Computed values

With rVV10, we obtain for Ti3MoS4Se2Te2 (Cm) a density of states within about 0.4 eV of the Fermi level of 0.592 states/eV per atom, a spin polarisation near the Fermi level of -0.08 %, a largest spin moment on one atom of 0.692 μB and an energy of mixing from Mo2S2SeTe and Ti2S2SeTe in the Pm structure of 34.02 meV/atom.
With HSE06 hybrid DFT, we obtain for the rhombohedral Ga4HgP4Se (11-20) surface (R3m) (film thickness 3.9 Å) a calculated smallest direct gap of 2.453 eV.